Computed values

Formula, Symmetry, System, lab value, Method, Remark, Result
Rb2NaP, P63/mmc, -, -, PBEsol, -, heat of formation -0.24 eV atom⁻¹
Fe3GeO4, I-42m, constrained to the Cu3GeO4 lattice, -, PBEsol, -, calculated E_g 0.00 eV
Ca2Pd6Ga, C2/m, uniaxial strain ∥ [100]: +2%, -, r2SCAN, -, cell parameter a 9.902 angstrom; length of lattice vector b 5.642 angstrom; cell length c 6.060 angstrom; calculated density 8.010 g cm⁻³; avg. NN distance r_NN 2.582 angstrom; minimum first-shell coordination distance d_min of Pd 2.462 angstrom
Ag4HgGe2O7, Cc, -, -, r2SCAN, -, mean distance between the oxygen site and the 4 closest atoms 2.194 angstrom
NpAl3, Pm-3m, -, -, SevenNet-0 (machine-learned potential), not the ground state, lowest zone-center optical phonon frequency (negative if imaginary) 89.40 cm-1
TaW6Mo, P4/mmm, -, -, SevenNet-0 (machine-learned potential), -, lowest zone-center optical phonon frequency (negative if imaginary) 56.37 cm-1
Co4Ni5Pt, Amm2, +5.4% shear strain between [100] and [001], -, r2SCAN, -, N(E) within ~0.2 eV of E_F 0.789 states/eV per atom; spin polarization near the Fermi level -64.41 %; largest local magnetic moment (spin contribution) 2.026 μB; strain energy per atom 13.84 meV atom⁻¹; shear stress component 7.374 GPa
Ta3Hg, Pm-3n, -, -, vdW-DF-cx, doubtful, N(E) within ~0.2 eV of E_F 1.572 states/eV per atom
CuAuSn, I4/mmm, +3% biaxial strain parallel to (001), -, PBEsol, -, volume per atom 18.2 Å³/atom
TiRh7, Fm-3m, +2% biaxial strain in the (110) plane, -, GFN1-xTB (tight binding), -, volume per atom 14.6 Å³/atom
orthorhombic tridymite (silicon dioxide), C2221, uniaxial strain ∥ [100]: -2%, unstrained SiO2 (amorphous): band gap = 8.8 eV (photoconductivity threshold taken as the gap), PBEsol, -, calculated E_g 5.62 eV
LiTiIrSn, F-43m, -, -, HSE06, -, calculated E_g (direct) 2.242 eV; directional harmonic mean hole mass ⟨1/m_h*⟩⁻¹ 0.684 m_0; polycrystalline shear modulus in the Voigt-Reuss-Hill approximation 80.89 GPa; VRH-averaged elastic modulus E 208.5 GPa; elastic tensor component C11 236.6 GPa; elastic tensor component C12 128.6 GPa
Co2TaSi2, I4/mmm, "+2.4% equibiaxial strain in (100), other strain components zero", -, r2SCAN, -, calculated E_g 0.00 eV
YZnSb, P63/mmc, -, -, r2SCAN+SOC, -, N(E) within ~0.4 eV of E_F 0.529 states/eV per atom
Fe6PtNi, Fm-3m, +2.25% biaxial strain parallel to (110), -, r2SCAN, -, net magnetization 2.25 μ_B/atom
wurtzite CdSe, P63mc, "+2.4% uniaxial strain along [1-100], other dimensions held", unstrained CdSe (P63mc): hole mass = 0.6 m_e, OFR2, -, directional harmonic mean hole mass ⟨1/m_h*⟩⁻¹ 0.237 m_0; strain energy per atom 2.783 meV atom⁻¹; axial stress under uniaxial loading (tensile positive) 1.713 GPa